Calculated properties

compound; space group; system; method; remark; result
hexagonal SrAg3 intermetallic; P63/mmc; -; HSE06 hybrid DFT; -; calculated electronic band gap 0.00 eV
tetragonal Ag2InAsS4; I-4; -; HSE06 hybrid DFT; -; "ρ_calc 4.476 g/cm^3; nearest-neighbor distance averaged over all atoms 2.497 Å; cell length a 5.900 Å; c-axis length 11.38 Å; mean distance d_avg of the 4 nearest atoms from the S site 2.526 Å"
rhombohedral zinc lanthanum bismuth oxide Zn2LaBiO6; R-3; -; HSE06 hybrid DFT; -; conduction-band effective mass 0.45 m_0
monoclinic Fe2Pt6CuAg intermetallic; Cm; -; EAM (force field); without LO-TO splitting; maximum zone-center phonon frequency (no LO-TO splitting) 232 cm⁻¹
hexagonal cesium rubidium lanthanum oxide CsRbLa2O4; P-6m2; uniaxial strain ε = -2% along [1-100]; SevenNet-l3i5 (machine-learned potential); -; "E_strained − E_unstrained 2.958 meV per atom; uniaxial stress (tension positive) -2.263 GPa"
cubic cobalt silicide CoSi; P213; lattice parameters set to VSi values; r2SCAN meta-GGA; -; "nearest-neighbor distance averaged over all atoms 2.290 Å; mean distance d_avg of the 13 nearest atoms from the Co site 2.703 Å"
hexagonal chromium zinc nitride Cr2ZnN; P63/mmc; -; PET-OMat-S (machine-learned potential); doubtful: it relaxed to a cell whose proportions differ from the given one's by over 8%; minimum optical phonon frequency ω_min at the Γ point (imaginary modes negative) 78.99 cm⁻¹
Al3Mo2Cu; P4/mmm; -1% biaxial strain in the (001) plane; PET-OMAD-S (machine-learned potential); -; volume per atom 14.5 Å^3/atom